At the r²SCAN level, orthorhombic La3Ir2Pd2Ge4 (space group Immm, #71) shows a real part of the dielectric function at 633 nm of 3.6 and an imaginary permittivity ε″ at 633 nm of 14. At the r²SCAN level, LiScS2 (space group R-3m) shows an electron band mass of 0.62 m_0. At the r²SCAN level, orthorhombic NbNiRhIr (space group Pmmm, #47) shows a minimum niobium–iridium bond distance d_min of 2.68 Å and a minimum nickel–rhodium bond distance d_min of 2.68 Å. According to r2SCAN+U, RaNiF4 (space group Cmc21) has an n-type DOS effective mass of 10 m_0, a conduction-band effective DOS at 300 K of 7.9e+20 cm^-3, a gap to the next-higher conduction band in the same spin channel of 0.01 eV, a hole effective mass mh* of 21 m_0, a density-of-states mass md* for holes of 17 m_0 and a valence-band effective DOS at 300 K of 1.7e+21 cm^-3. According to r²SCAN, Rb2KYCl6 (space group P21/c) has a r2SCAN band gap without spin-orbit coupling of 5.93 eV. According to r2SCAN+rVV10, orthorhombic ordered AuI0.75Cl0.25 (space group Cmm2, #35) has a n(Au 5d) per atom summed over filled states of 9.7, a centre of gravity of the occupied Au 5d states with respect to the top of the valence band of -3.62 eV, a n(I 5p) per atom summed over filled states of 5.2, a centre of gravity of the occupied I 5p states with respect to the top of the valence band of -3.10 eV, a n(Cl 3p) per atom summed over filled states of 5.4 and a centre of gravity of the occupied Cl 3p states with respect to the top of the valence band of -4.44 eV. According to r²SCAN, tetragonal Y2RhSi2 (space group P4/mbm, #127) has a n(Y 4d) per atom summed over filled states of 2.2, a mean energy of the filled yttrium 4d states measured from the Fermi level of -2.29 eV, a n(Rh 4d) per atom summed over filled states of 8.3, a mean energy of the filled rhodium 4d states measured from the Fermi level of -2.46 eV, a n(Si 3p) per atom summed over filled states of 2.9 and a mean energy of the filled silicon 3p states measured from the Fermi level of -2.85 eV. At the r2SCAN+U level, monoclinic Li3V(HPO4)(PO4)(OH) (space group C2/m, #12) shows a depth of the other spin channel's band edge below the valence band maximum of 1.62 eV and an energy separation between the spin-up and spin-down conduction band minima of 1.26 eV. At the r²SCAN level, hexagonal Mg14CuGa (space group P-6m2, #187) shows a CIE L* of 95, an a* of 0.00, a colour coordinate b* of 0.00 and a C*ab of 0.00. At the r²SCAN level, Zr3Ti3CoAs2 (space group P-62m) shows a CIE L* of 74, an a* of 5, a colour coordinate b* of -1 and a C*ab of 5. At the r2SCAN+rVV10 level, orthorhombic KHg(CN)2Cl·H2O (space group Pnma, #62) shows an avg. Bader charge (K) of 0.89 e, an avg. Bader charge (Hg) of 0.87 e, an avg. Bader charge (C) of 0.89 e, an avg. Bader charge (O) of -1.22 e, an avg. Bader charge (N) of -1.41 e and an avg. Bader charge (H) of 0.59 e. According to r²SCAN, monoclinic K2Sr2TeO6 (space group C2/m, #12) has an absolute value of eQV_zz/h at the strontium nucleus of 79.1 MHz, a highest nuclear quadrupole resonance frequency of strontium of 13.1 MHz, an electric field gradient Vzz at Te of 1.51 ×10²¹ V/m² and a ηQ(Te) of 0.08. At the r²SCAN level, cubic Y8Pd24Al (space group Pm-3m, #221) shows an incompressibility of 138 GPa. At the r²SCAN level, tetragonal Sr2In7Sn (space group P-4m2, #115) shows a Sr-4d N(EF) per eV per Sr atom of 0.16, an In-5s N(EF) per eV per In atom of 0.055, an In-5p N(EF) per eV per In atom of 0.19, a Sn-5s N(EF) per eV per Sn atom of 0.097 and a Sn-5p N(EF) per eV per Sn atom of 0.24. According to r²SCAN, tetragonal Zr3Mn2Pd (space group P4/mmm, #123) has a mean atomic volume of 18.8 A^3/atom. At the r²SCAN level, monoclinic Li2Ba2NpS5 (space group C2/m, #12) shows a hole eff. mass (b direction) of 3.2 m_0, an effective mass of holes at 3° to the ab-plane normal of 7.0 m_0 and a hole eff. mass (3° from a) of 17 m_0. According to r2SCAN+U shifted to the HSE06 gap, monoclinic MgMn2WO6 (space group P21/c, #14) has a long-wavelength refractive index of 2.19, an electronic dielectric constant of 4.80, a refractive index n (λ = 589 nm) of 2.29, a Δn (long-wavelength limit) of 0.052, an optical anisotropy Δn (589 nm) of 0.059 and an Abbe number (νd) of 15. According to r2SCAN+rVV10, orthorhombic Na2SrHgSb2 (space group Pmc21, #26) has a hole effective mass along a of 0.12 m_0, a c-axis hole mass mh,c of 0.96 m_0 and a hole eff. mass (b direction) of 16 m_0. According to r2SCAN+U, monoclinic TlAgPuCl5 (space group C2/c, #15) has a n(Pu 5f) per atom summed over filled states of 5.2, a centre of gravity of the occupied Pu 5f states with respect to the top of the valence band of -0.57 eV, a n(Cl 3p) per atom summed over filled states of 5.4 and a centre of gravity of the occupied Cl 3p states with respect to the top of the valence band of -2.83 eV. At the r²SCAN level, orthorhombic Ba3CaCuSi6O17 (space group Ama2, #40) shows a hole eff. mass (b direction) of 7.8 m_0 and a c-axis hole mass mh,c of 23 m_0. According to r²SCAN, hexagonal ordered Sn0.5Ge0.5 (space group P63mc, #186) has a mean atomic volume of 28.7 A^3/atom. At the r²SCAN level, monoclinic Sr5Zn2 (space group C2/c, #15) shows an E_form of -0.09 eV per atom. At the r2SCAN+U level, NiMnIO6 (space group C2/c) shows an average spin moment per Ni atom including induced moments of 2 Bohr magnetons and an average spin moment per Mn atom including induced moments of 4 Bohr magnetons. According to r²SCAN, hexagonal LaMgAg (space group P-62m, #189) has an absolute value of eQV_zz/h at the magnesium nucleus of 0.966 MHz and a highest nuclear quadrupole resonance frequency of magnesium of 0.276 MHz. According to r²SCAN, TaFeRuZn (space group F-43m) has a minimum iron–zinc bond distance d_min of 2.63 Å, a minimum tantalum–iron bond distance d_min of 2.63 Å and a minimum tantalum–ruthenium bond distance d_min of 2.63 Å. At the r²SCAN level, orthorhombic LaRh3SnB (space group Cmcm, #63) shows a n(Sn 5s) per atom summed over filled states of 1.3, a mean energy of the filled tin 5s states measured from the Fermi level of -8.07 eV, a n(Sn 5p) per atom summed over filled states of 2.6, a mean energy of the filled tin 5p states measured from the Fermi level of -3.14 eV, a n(B 2p) per atom summed over filled states of 2.3 and a mean energy of the filled boron 2p states measured from the Fermi level of -4.47 eV. According to HSE06, monoclinic C6H6ClNO2 (space group P21/m, #11) has a computed Eg (direct) of 3.72 eV and a computed fundamental gap including spin–orbit effects of 3.68 eV. At the r²SCAN level, orthorhombic KSr2RuO5 (space group Immm, #71) shows an electric field gradient Vzz at K of 3.18 ×10²¹ V/m², a ηQ(K) of 0.03, an absolute value of eQV_zz/h at the potassium nucleus of 4.63 MHz, a highest nuclear quadrupole resonance frequency of potassium of 2.32 MHz, an electric field gradient Vzz at Sr of 4.41 ×10²¹ V/m² and a ηQ(Sr) of 0.74. According to r²SCAN, orthorhombic Pu3Co (space group Cmcm, #63) has a DOS at the Fermi level (SOC included) of 1.69 per eV per atom. According to r²SCAN, CaFe2Ga (space group Pmma) has a Ca-3d N(EF) per eV per Ca atom of 0.26, a Fe-3d N(EF) per eV per Fe atom of 0.72, a Ga-4s N(EF) per eV per Ga atom of 0.041 and a Ga-4p N(EF) per eV per Ga atom of 0.41. According to r2SCAN+rVV10, monoclinic Rb2Cu2GeCl6 (space group C2/m, #12) has an E_form of -1.31 eV per atom. At the r2SCAN+U+rVV10 level, triclinic Fe2H2Br7 (space group P1, #1) shows an electron band mass of 31.00 m_0.